Relaxed structures from a DFT study of N on O's site near the interface of amorphous Al2O3 on amorphous InGa3Zn2O8

They can include metastable forms and reference structures, such as a clean host or a free molecule. Learned potentials proposed many of the starting structures, and made any amorphous part.

A periodic cell (Al104Ga60In20NO315Zn40, charge +4, net moment 1 μB), relaxed in HSE06:
540
Lattice="11 11 0 -11 11 0 0 0 25.3497" pbc="T T T"
Ga -2.659 3.91 0.245
O -3.14 9.363 0.202
O 7.849 9.395 0.218
Ga -2.691 14.953 0.168
O 5.48 7.167 0.341
O 0.27 9.893 0.279
O 0.263 20.923 0.281
In 2.503 3.883 0.374
In 2.52 14.897 0.412
O -5.363 7.187 0.724
Zn -3.497 11.293 0.682
Zn 7.465 11.322 0.683
Zn -7.427 11.675 0.672
Zn 3.566 11.7 0.691
Ga 3.461 7.32 0.932
Ga -1.428 9.084 0.908
Ga -5.475 16.246 0.889
Ga -1.43 20.117 0.929
Ga 5.526 16.248 0.964
Ga 3.4 18.339 0.983
O -2.062 5.485 1.103
O 3.673 5.451 1.07
O 1.542 7.718 1.135
O -5.143 14.221 1.142
O -2.109 16.517 1.067
O 3.669 16.477 1.109
In -0.022 6.197 1.225
O 5.769 14.208 1.232
In -0.06 17.195 1.209
O 1.484 18.719 1.171
O -2.027 13.884 1.536
O -2.021 2.856 1.62
Zn -0.081 13.885 1.637
O 0.347 1.018 1.734
Zn -0.08 2.896 1.657
O -7.729 10.118 1.739
O 0.336 11.999 1.725
O -7.998 13.317 1.651
O 2.941 13.312 1.709
O 3.277 10.162 1.804
Zn -9.573 9.706 1.886
Zn 1.454 9.654 1.872
O -2.022 10.528 2.145
O 8.967 10.56 2.144
O -4.707 11.37 2.203
O 6.251 11.365 2.224
O 0.745 4.491 2.308
O -1.141 7.791 2.296
O -1.136 18.808 2.319
O 0.682 15.497 2.363
Ga -4.932 13.126 2.575
Ga 6.02 13.111 2.646
Zn -2.719 6.389 2.747
O -7.081 7.823 2.737
O 3.986 7.802 2.702
O -5.013 16.586 2.702
Zn -2.736 17.467 2.673
O -5.03 5.515 2.802
O 7.195 8.045 2.965
O -3.747 7.997 3.116
Ga -0.696 11.37 3.111
Ga 10.28 11.415 3.119
Zn -2.328 14.748 3.174
Zn -2.319 3.653 3.31
Ga -5.394 7.303 3.287
Ga 5.62 7.317 3.423
Ga -7.149 9.905 3.445
Ga -8.162 13.051 3.435
Ga 3.878 9.907 3.497
In -3.703 10.006 3.478
In 7.291 10.023 3.466
Ga 2.8 12.999 3.489
O 0.383 9.828 3.579
O 0.361 20.864 3.579
O 0.918 6.745 3.821
O -6.325 13.585 3.806
Zn -6.225 15.631 3.843
Ga -0.328 8.077 3.938
O -3.684 13.496 3.888
O 4.622 13.546 3.9
Zn 4.782 15.581 3.948
O 0.95 17.747 3.925
Ga -0.289 19.1 3.946
Ga 1.244 4.839 4.044
O 7.257 13.454 3.962
O -8.109 11.394 4.128
Ga 1.233 15.84 4.083
Zn 2.781 7.123 4.181
O 2.898 11.362 4.249
O -2.284 16.302 4.204
O -1.023 1.847 4.287
O -2.346 5.239 4.31
O -0.951 12.803 4.277
Zn 2.812 18.146 4.285
O 5.444 9.676 4.421
O -5.58 9.763 4.383
O 1.744 2.969 4.551
O 3.09 5.228 4.556
O 1.741 13.948 4.62
O 3.084 16.202 4.686
O 3.007 8.848 4.985
O -8.063 8.944 4.993
O -2.377 10.682 4.978
O 8.583 10.676 4.981
O -5.909 7.226 5.116
Zn 1.585 10.196 5.092
Zn -9.406 10.384 5.083
Ga -2.665 12.544 5.134
O 5.249 7.138 5.245
Ga 8.28 12.52 5.222
Ga -5.502 13.499 5.503
O -5.062 15.3 5.544
O -0.905 8.111 5.644
Ga 5.416 13.434 5.608
O -0.95 19.053 5.629
O 5.867 15.226 5.702
O 0.5 4.753 5.786
Zn -0.178 13.837 5.828
O 0.517 15.7 5.841
Zn -0.328 2.959 5.859
Ga -6.422 8.86 5.934
Ga 4.62 8.76 5.995
O 6.598 12.145 6.123
O -4.327 12.206 6.065
In -3.142 15.982 6.07
In -3.173 4.98 6.239
O -2.217 13.893 6.436
Zn 4.848 16.898 6.418
O -2.261 2.857 6.506
In 2.406 3.87 6.458
Zn 4.851 5.757 6.538
In 2.455 14.963 6.526
Zn -0.174 6.435 6.638
Zn -0.219 17.378 6.552
In -1.836 9.616 6.744
In 9.125 9.579 6.714
O -6.919 13.487 6.689
O 0.611 21.322 6.687
O 3.959 13.322 6.825
O 1.055 10.428 6.874
O 4.51 10.375 7.028
O -6.461 10.463 6.953
O 7.1 9.149 7.277
O -3.827 9.269 7.308
Ga -4.709 10.861 7.294
Zn 2.277 11.849 7.295
O 0.949 2.502 7.434
Ga 6.303 10.791 7.355
O -1.847 16.808 7.366
O -1.759 5.763 7.465
O 1.107 13.46 7.483
O 1.359 18.074 7.497
O -4.642 6.071 7.63
O 1.353 7.218 7.556
O 3.466 5.109 7.667
Zn -9.482 11.64 7.743
O 4.305 7.972 7.81
O -6.733 8.078 7.754
O 3.685 16.099 7.757
O -4.621 16.753 7.8
Ga 0.9 19.783 7.752
Ga 1.047 8.932 7.982
O -1.86 11.337 8.143
O 8.899 11.258 8.087
Ga -6.524 12.96 8.385
In -2.853 13.199 8.353
O -0.77 8.909 8.452
In 8.089 13.205 8.499
O -0.837 19.864 8.465
Ga -7.106 9.818 8.644
O -4.805 12.222 8.628
Ga 4.562 12.948 8.567
Zn 2.85 6.644 8.695
Ga 3.961 9.692 8.738
O 6.19 12.109 8.722
Zn 2.951 17.765 8.672
In 6.227 7.737 8.794
In -4.774 7.869 8.778
O -8.917 9.543 8.892
O -7.812 11.781 8.857
Ga 5.509 15.884 8.927
O -3.846 3.998 8.98
O 3.303 11.707 8.981
Zn -2.068 16.189 9.122
Ga 0.401 2.765 9.212
Zn -2.142 5.128 9.228
Ga 0.486 13.623 9.23
Ga -5.274 15.736 9.241
O 2.228 9.384 9.319
O -1.218 14.237 9.347
O -1.318 3.24 9.548
O -3.625 14.879 9.543
O -5.503 9.735 9.618
O -6.437 14.294 9.649
O 0.291 0.896 9.69
O 5.522 9.598 9.745
O 4.558 14.351 9.713
Ga -1.443 7.87 9.795
Ga 9.64 10.958 9.788
O 1.646 3.94 9.889
O -6.09 6.34 9.937
O -3.152 7.244 9.919
Ga -1.31 11.002 9.906
O -3.119 18.265 9.937
Ga -1.416 18.923 9.913
O 5.014 6.228 10.042
O 1.591 14.916 10.004
O 0.311 11.986 10.247
O -0.797 6.259 10.343
Zn -9.04 11.07 10.332
O -0.794 17.242 10.282
Zn 2.248 11.095 10.527
Zn -4.686 11.277 10.524
Zn 6.359 11.206 10.591
O -2.762 12.045 10.587
O 8.271 12.026 10.569
O 2.274 17.962 10.678
Ga 3.127 3.309 10.833
O 2.333 6.848 10.755
O -1.275 9.409 10.932
Ga 3.159 14.369 10.892
O -1.173 20.482 10.986
In 0.866 16.503 11.158
In 0.807 5.387 11.257
O -7.995 9.825 11.324
In -2.255 13.961 11.274
O -8.532 12.726 11.535
O 2.504 12.827 11.63
In -1.808 2.613 11.693
Zn -3.212 6.295 11.713
Zn -3.239 17.443 11.732
Ga 4.385 17.451 11.718
Ga 4.352 6.349 11.769
O 2.873 9.969 11.943
Ga 2.263 8.276 11.988
Ga 2.223 19.352 11.962
O -0.009 3.571 12.113
O -2.806 4.454 12.133
O 3.608 4.599 12.06
O 5.403 11.864 12.133
O -5.664 12.02 12.05
O -0.346 14.199 12.131
O 3.524 15.747 12.06
Ga 0.807 12.75 12.312
O -2.774 15.66 12.265
O 6.017 6.94 12.443
O -4.951 6.956 12.373
Zn -7.321 11.172 12.524
Ga -1.106 8.86 12.694
O -0.699 1.051 12.82
Ga 1.083 1.505 12.819
Ga -1.141 20.14 12.841
O -0.201 11.139 12.885
O 0.581 19.217 12.934
O -7.495 7.512 13.02
O -2.508 7.747 13.014
O 0.631 8.217 12.983
O -2.56 18.949 12.963
O 3.512 7.405 13.075
Zn 4.389 10.341 13.07
O 0.486 16.475 13.214
O 0.808 5.607 13.363
Ga -4.83 12.831 13.419
Ga 6.198 12.849 13.412
O -9.027 11.006 13.517
O -2.981 13.12 13.51
Ga -4.28 8.221 13.557
Ga 6.705 8.196 13.603
O 8.05 13.115 13.644
O -5.008 14.652 13.704
O 6.009 14.652 13.653
Al -3.16 4.086 13.826
Zn 4.11 4.161 13.824
O -4.371 10.018 13.821
Al 0.031 14.894 13.85
Zn 4.188 15.196 13.751
Al 0.188 4.054 13.888
O 6.252 9.968 13.874
Al -3.231 15.093 13.856
O 1.048 13.442 14.016
O 1.392 2.762 14.06
N -0.741 11.123 14.076
Al 0.629 17.936 14.201
Al 0.794 7.029 14.334
O -1.213 9.894 14.341
O 9.709 10.031 14.441
O -1.448 4.08 14.617
Ga 9.425 11.952 14.586
O 3.446 9.389 14.748
O -1.55 14.679 14.708
O -3.518 5.577 14.812
O -3.456 16.593 14.837
Al -7.286 7.492 14.863
Al 3.8 7.582 14.936
Ga -1.794 12.585 14.973
O 4.202 16.701 15.044
O 4.226 5.728 15.11
O -5.185 7.597 15.126
O -7.585 9.296 15.117
O -5.446 12.348 15.14
O 5.462 12.366 15.118
O 5.812 7.59 15.179
Al -8.941 10.467 15.169
O 2.043 17.73 15.164
Al -4.506 10.819 15.347
O -0.697 18.252 15.288
O 2.148 6.885 15.397
O -0.609 7.227 15.361
Al 6.354 10.844 15.429
O 3.235 14.41 15.424
O 3.349 3.438 15.544
Al -5.126 5.792 15.66
Al -2.188 6.424 15.701
Al 2.325 10.266 15.703
O 0.771 15.258 15.705
Al -5.092 16.77 15.677
Al 1.533 2.527 15.831
Al 1.482 13.464 15.769
Al 2.513 16.104 15.815
Al -2.255 17.537 15.816
O -0.464 1.917 15.862
O 0.901 4.309 15.882
Al 2.581 5.157 15.909
O 7.992 11.353 15.897
Al -0.992 19.996 15.928
O -2.922 11.426 15.962
O 2.355 11.959 15.979
O 0.717 20.64 16.032
O -2.642 8.184 16.119
Al -0.945 8.859 16.119
O 0.73 9.578 16.132
O -8.665 11.961 16.05
O -2.688 19.265 16.122
Al -6.164 13.687 16.198
Al 4.755 13.699 16.163
O -0.38 12.955 16.268
Al -1.198 3.535 16.394
O -5.203 9.764 16.544
Al -1.007 14.677 16.528
O -5.096 15.103 16.507
O 5.806 15.114 16.49
O 5.7 9.762 16.62
Al -4.321 8.19 16.762
Al 6.657 8.228 16.76
Al -6.878 9.325 16.768
O -1.913 16.194 16.94
O -1.984 5.158 16.953
O -6.978 7.598 16.961
O -2.788 13.839 17.006
O 8.12 13.847 16.959
O 4.082 7.68 17.14
O -4.277 6.354 17.205
O -4.18 17.364 17.189
Al -3.661 4.394 17.375
O 2.903 10.139 17.442
Al -3.572 15.392 17.379
Al 8.002 12.178 17.487
O -8.052 10.19 17.624
Al -2.995 12.195 17.593
O 2.577 16.278 17.558
O 2.669 5.269 17.665
Al 4.396 9.297 17.699
O -6.601 12.924 17.681
O 4.374 12.929 17.671
O 1.663 13.614 17.732
O 1.628 2.564 17.771
Al 1.205 20.616 17.767
Al 1.157 9.557 17.917
Al -8.238 12.013 17.913
Al 2.744 12.086 17.934
O -0.724 9.078 18.145
Al 2.897 17.936 18.141
O -0.715 20.116 18.107
O -0.601 3.46 18.187
Al 2.944 6.906 18.249
O 1.478 18.959 18.249
Al 1.261 4.313 18.347
O -0.538 14.543 18.295
O 1.495 7.913 18.369
O -4.405 11.556 18.384
O 6.605 11.581 18.379
O 9.462 11.817 18.422
Al -0.001 12.804 18.396
Al 1.294 15.335 18.446
Al 0.01 1.797 18.513
O -4.054 8.499 18.498
O 6.879 8.507 18.506
O 1.011 11.231 18.516
O -1.553 11.796 18.508
O 0.196 5.708 18.588
O -10.014 11.209 18.57
O 0.231 16.757 18.648
Al -1.463 5.026 18.958
Al -3.679 6.787 18.962
Al -0.186 7.37 19.035
Al -1.426 16.09 19.029
Al -3.654 17.825 18.958
Al -0.154 18.463 18.99
O -3.421 4.744 19.099
O -1.931 6.831 19.113
O -3.355 15.732 19.093
O -1.916 17.876 19.095
Al -5.795 12.494 19.23
Al 5.22 12.49 19.235
Al 9.591 10.285 19.322
O 4.696 9.452 19.411
Al -1.473 10.25 19.37
Al -4.562 9.965 19.489
O -6.257 9.312 19.582
Al 6.474 9.963 19.598
O 3.45 11.861 19.648
O -7.539 11.912 19.672
O 3.536 17.742 19.753
O 3.618 6.755 19.876
O 1.95 4.243 20.089
O -4.975 6.397 20.107
O 6.114 6.355 20.125
O -4.917 13.83 20.137
O 1.999 15.237 20.109
O 0.554 1.897 20.227
O -2.943 10.117 20.25
O 8.124 10.191 20.228
O 0.574 12.919 20.164
O 6.03 13.85 20.173
Al 1.066 11.199 20.442
O 2.103 9.726 20.484
Al -9.903 11.155 20.462
Al -4.717 15.603 20.514
Al 6.204 15.649 20.543
Al -6.044 7.799 20.585
O -8.814 9.734 20.604
O -5.255 11.392 20.649
O -1.115 4.693 20.688
O 0.233 7.445 20.744
Al -7.134 10.438 20.674
Al 3.816 10.368 20.731
O 5.745 11.399 20.659
O -1.134 15.73 20.729
O 0.257 18.509 20.712
O -0.457 10.327 20.756
O -0.439 21.323 20.758
Al 3.034 5.433 20.864
Al 3.034 16.492 20.87
Al 5.073 7.556 20.958
Al 1.39 2.999 21.245
O 6.359 8.813 21.246
Al 1.363 14.017 21.247
O 4.467 4.522 21.395
O -4.666 8.653 21.441
O 4.457 15.581 21.422
Al 1.778 8.169 21.512
Al -4.325 12.718 21.491
Al 6.678 12.739 21.516
Al 1.795 19.162 21.548
Al 0.162 5.772 21.589
Al 0.123 16.845 21.584
O 3.685 8.484 21.808
O 1.943 6.295 21.947
O -7.323 8.176 21.86
Al -3.296 9.561 21.896
Al 7.735 9.695 21.886
O 8.336 13.39 21.933
O 1.88 17.259 21.949
O -3.751 4.874 22.041
O -2.658 13.316 21.958
O -3.721 15.839 22.024
Al -2.079 4.211 22.11
O 1.085 11.43 22.235
O -8.233 13.401 22.234
Al -2.05 15.162 22.152
O -9.918 11.431 22.257
O 2.74 13.464 22.264
O 0.565 4.007 22.399
O 0.479 14.972 22.398
O -7.02 10.893 22.494
O 3.958 10.991 22.499
Al -0.291 10.188 22.574
Al -6.777 14.293 22.631
Al -0.288 21.223 22.582
O -1.808 9.026 22.696
Al 4.211 14.351 22.667
O -1.822 20.115 22.722
O -1.127 5.941 22.837
O 5.205 6.741 22.75
O -3.806 11.098 22.828
O 7.188 11.197 22.796
O -5.299 13.361 22.835
O -1.116 17.056 22.826
O 5.675 13.371 22.867
O 0.909 8.859 23.017
Al -8.445 11.789 23.038
O 0.889 19.86 23.044
Al 2.528 11.854 23.051
Al -4.375 16.857 23.321
Al -4.373 5.763 23.445
O -5.93 6.409 23.437
Al 4.277 8.107 23.434
Al -1.67 7.441 23.538
Al -6.729 7.921 23.475
Al -5.547 10.81 23.509
Al 5.464 10.983 23.479
Al -2.46 12.371 23.465
Al 8.659 12.628 23.522
Al -1.667 18.52 23.535
O -1.682 3.597 23.911
O -0.971 11.466 23.86
O 10.05 11.555 23.882
O -1.692 14.736 23.926
O -3.381 18.202 23.917
O -3.352 7.111 23.997
O 5.523 9.264 24.002
Al 0.078 3.988 24.056
O -5.512 9.133 24.083
Al 0.074 14.965 24.071
O -6.884 14.481 24.381
O 4.1 14.474 24.426
O 2.968 8.042 24.576
O -8.047 8.057 24.637
O 2.139 11.54 24.7
O -8.856 11.554 24.692
Al -5.25 13.558 24.741
O -4.372 15.692 24.722
O -4.319 4.576 24.827
Al 1.121 8.402 24.756
O -3.436 12.913 24.843
Al 5.752 13.619 24.804
Al 1.111 19.425 24.784
O -5.826 11.835 24.917
O 7.563 12.954 24.893
O 0.954 5.178 24.987
O -0.651 7.708 24.963
Al -4.348 8.184 25.04
Al 6.651 8.277 24.972
O 5.182 11.882 24.965
O 0.952 16.141 25.023
O -0.686 18.745 24.993
O 0.595 2.629 25.069
O 0.565 13.588 25.057
Al 0.443 0.777 25.223
Al 0.433 11.748 25.227
